{"compound": "m-ZrO2 (space group P21/c) with substitutional Y at 12.5% and Ti at 6.25% of cation sites plus charge-compensating vacancies at 3.12% of O sites", "system": "σ = 0, single SQS configuration, Zr26Y4Ti2O62", "method": "DFT (PBEsol)", "remark": "not checked against measurements", "shortest edge of the pseudocubic cell [Å]": 5.169, "middle edge of the pseudocubic cell [Å]": 5.227, "longest edge of the pseudocubic cell [Å]": 5.290}
{"compound": "loss of one H atom from adsorbed CH3CH(CH3)CH3 to the Al/Sc-terminated Al3Sc(111) surface, leaving CH3CH(CH2)CH3* and H*", "method": "rev-vdW-DF2", "remark": "not checked against measurements", "reaction energy (each species adsorbed separately) [eV]": 0.15}
{"compound": "homogeneous gas-phase silylation step Ga(CH3)3 + SiH2Cl2 → Ga(SiHCl2)(CH3)2 + CH4", "method": "transition-state theory with Eckart tunneling on r²SCAN-D4//ωB97X-D3(BJ)", "remark": "not checked against measurements", "log10 of the rate constant in cm³ molecule⁻¹ s⁻¹ (100 °C, high-pressure limit)": -29.6, "log10 of the rate constant in cm³ molecule⁻¹ s⁻¹ (200 °C, high-pressure limit)": -26.5, "log10 of the rate constant in cm³ molecule⁻¹ s⁻¹ (300 °C, high-pressure limit)": -24.4, "log10 of the rate constant in cm³ molecule⁻¹ s⁻¹ (400 °C, high-pressure limit)": -22.9}
{"compound": "theta-alumina", "space_group": "C2/m", "system": "aluminum–oxygen divacancy, charge 0, spin 1/2, on the Al site with 4 O at a mean 1.77 Å and the O site with 3 Al at a mean 1.83 Å, about Cs symmetry, nucleus: Al with 4 O at 1.73 to 1.80 Å, 3.37 Å from the atom with the most spin, mean of 2 alike", "method": "hybrid DFT (HSE06)", "quadrupole coupling eQVzz/h of ²⁷Al [MHz]": 7.82, "field-gradient asymmetry η": 0.47, "net spin on the atom (in its Voronoi cell) [electrons]": 0.000}
{"compound": "aluminum nitride (AlN)", "system": "pair made of a Ga-for-Al substitution and a N vacancy, energetically preferred configuration in each charge state", "method": "hybrid DFT (HSE06)", "remark": "its two charges lie on unlike sites or axes; not checked against measurements", "transition level above the valence band top at a hydrostatic volume change of -1.5% (0/-1) [eV]": 4.520, "transition level above the valence band top at a hydrostatic volume change of +1.5% (0/-1) [eV]": 4.465, "transition level above the valence band top at -2% biaxial strain in the (001) plane (0/-1) [eV]": 4.490, "transition level above the valence band top at +2% biaxial strain in the (001) plane (0/-1) [eV]": 4.405, "transition level above the valence band top at -1% strain under uniaxial stress along [100] in the most favourable orientation (0/-1) [eV]": 4.501, "transition level above the valence band top at +1% strain under uniaxial stress along [100] in the most favourable orientation (0/-1) [eV]": 4.493}
{"compound": "(0001) face of bare ruthenium", "system": "ordered monolayer of the thiol C10H5F17S (R-SH → RS* + ½ H2, R = 1H,1H,2H,2H-perfluorodecyl)", "method": "r²SCAN+rVV10 on rev-vdW-DF2 geometries", "remark": "this kind of calculation missed its lab check", "packing density with the lowest energy per molecule (out of 2.27, 2.65 and 3.17) [molecules/nm²]": 2.65}
{"compound": "F-terminated Si(100)-(2×1) (one F per dimer atom)", "system": "etch step (*Si)2(*SiF)Si• + Br2(g) → (*Si)2(*SiF)SiBr + Br(g) (the dangling bond taking Br from Br2), A_cell = 1.18 nm²", "method": "RPBE//r²SCAN+rVV10", "remark": "not checked against measurements; other bonds change too; without the halogen atom's spin-orbit coupling", "reaction energy (from the separated reactants to the separated products) [eV]": -1.03, "reaction energy (from the separated reactants to the adsorbed products, before desorption) [eV]": -2.12}
{"compound": "wurtzite Ga0.75Sc0.25N doped with 4.17% Gd on the cation sites", "system": "zero external stress, single Ga34Sc12Gd2N48 SQS cell, concerted ferroelectric switching via layered hexagonal geometry", "method": "r²SCAN+rVV10", "spontaneous polarization (half the charge switched along c) [μC/cm²]": 117.6, "mean travel of the anions relative to the cations [Å]": 1.198, "effective charge of an anion over its travel [e]": -3.00}
{"compound": "Σ59 (7-13)[11-2] symmetric tilt grain boundary in fcc Ag", "method": "LAK + Landauer transport", "remark": "the same calculation in r2SCAN missed its lab check", "specific resistance [fΩ m²]": 0.151, "mean electron reflection probability [%]": 11.7, "Landauer conductance per area [×10¹⁵ S/m²]": 0.7791}
{"compound": "amorphous InGaZnO4 of low density (4.75 g/cm³)", "system": "10 O atoms (those within 4 Å of the defect) at an O vacancy (charge 0; the missing O was bonded to 2 In and 1 Zn; nearest metals Zn at 1.6 Å, In at 1.9 Å, In at 2.5 Å, Ga at 3.0 Å and Ga at 3.5 Å)", "method": "DFT (r2SCAN)", "remark": "not checked against measurements; a learned potential made the glass", "mean initial-state O 1s binding-energy shift (relative to the same atoms without the defect) [eV]": 0.03}
{"compound": "substitutional W at a site 1.8 Å below the Rh(100) surface", "method": "rev-vdW-DF2", "height of W above the clean surface's top atoms [Å]": -1.75, "displacement of W from the lattice site [Å]": 0.07, "distance from W to the nearest Rh [Å]": 2.60, "Bader charge of W [e]": 1.12, "largest displacement of a host atom [Å]": 0.02}
{"compound": "methyl-functionalized amorphous SiO2 (model of SiOCH) with 2.8 Si-CH3/nm² and 1.4 OH/nm²", "system": "triethylaluminium adsorbed on a full inhibitor layer of (dimethylamino)trimethylsilane (bound by SiMe3(NMe2) + H* → SiC3H9* + C2H7N; 0.7 per nm²), in-plane cell area 1.45 nm², pressure of the gas 10 Pa", "method": "transition-state theory on optB88-vdW//r²SCAN+rVV10", "remark": "not checked against measurements; one patch of a glass that a learned potential made; the slab may have a lower form; with estimated vibrations", "log10 of the equilibrium fractional coverage by the intact molecule, ignoring reactions (250 °C)": -6.7}
{"compound": "amorphous In-Ga-Zn oxide (In:Ga:Zn = 2:1:2)", "system": "O atom (bonded to 3 In; 3.98 Å from the defect) at an O vacancy (charge 0; the missing O was bonded to 3 In and 1 Ga; nearest metals Ga at 1.8 Å, In at 2.0 Å, In at 2.4 Å, In at 2.5 Å and Ga at 3.5 Å)", "method": "DFT (r2SCAN)", "remark": "not checked against measurements; a learned potential made the glass; with the core hole its sign may differ", "initial-state O 1s binding-energy shift (relative to its element's mean in the defect-free film) [eV]": -0.06, "initial-state O 1s binding-energy shift (relative to the same atom without the defect) [eV]": 0.01}
{"compound": "O vacancy near the interface of orthorhombic Hf0.5Zr0.5O2(100) on amorphous Al2O3", "system": "0.0 Å into the amorphous Al2O3 from interface 1, total charge 0, reaction: among the atoms of the O vacancy + H2, a step that breaks Al-H and Al-H and forms Zr-H and Hf-H", "method": "HISS", "remark": "one path at one site in one model; the products have a lower arrangement; not checked against measurements", "reaction energy (final less initial state) [eV]": 0.12}
{"compound": "a 2-atom Al cluster on a free monolayer of MoS2, with one top S in 16 missing", "system": "lowest form found, unreacted with the surface", "method": "rev-vdW-DF2", "remark": "the same calculation in r2SCAN+rVV10 missed its lab check; the flat form isn't level", "energy per atom relative to the bulk metal [eV]": 0.49, "binding energy per atom against free atoms (positive if bound) [eV]": 2.86}
{"compound": "a Si dangling bond (backed by two N and one O) near the interface of Si2N2O on Si(001)", "system": "3.5 Å into the amorphous Si2N2O from interface 1, total charge 0, reaction: Si-H + H2O → Si-OH + H2", "method": "hybrid DFT (HSE06)", "remark": "one path at one site in one model; not checked against measurements", "forward barrier [eV]": 1.71, "reverse barrier [eV]": 1.79, "reaction energy (final less initial state) [eV]": -0.08}